DFT results

RPBE//r²SCAN+rVV10 gives the etch step (*O)(*Si)(*SiH)SiF + HF(g) + H2O(g) → (*Si)(*SiH)SiF2···*OH + H2O(g) (HF adding across the Si-O back bond, with H2O as the proton's relay; O inserted in one of its back bonds) on Si(100)-(2×1), with one H on each dimer atom (1.18 nm² cell) (remark: r2SCAN+rVV10 missed its lab check on barriers) an E(TS) − E(adsorbed reactants) of 0.87 eV, an ETS (relative to separated reactants) of 0.59 eV and an activation energy of the reverse reaction starting from the adsorbed products of 0.21 eV. HSE06-D3(BJ)//r²SCAN+rVV10 gives the reaction O-Zr(NMe2)3* + H → O-Zr(NMe2)2* + HNMe2 (ligand's removal by a hydrogen atom; following O-H* + Zr(NMe2)4 → O-Zr(NMe2)3* + HNMe2; the grafted Zr is bonded to one O and one OH of the surface) on hydroxylated (101) surface of α-cristobalite SiO2, 4.9 OH nm⁻², all single silanols (1.63 nm² cell) (remark: not checked against measurements; a lower path may exist; an electron probably moves on adsorption; the surface has already gained unpaired spins) a surface reaction barrier from the adsorbed reactant, E_act of 0.19 eV.